Simulation summary

Within PET-OMAD-S (machine-learned potential), orthorhombic calcium magnesium nitride (CaMgN₁₂) [F222] (remark: doubtful: the cell and its end members may not have kept one structure) is found to have a mixing energy relative to CaN₆ and MgN₆ in the Fddd structure of 16.43 meV per atom.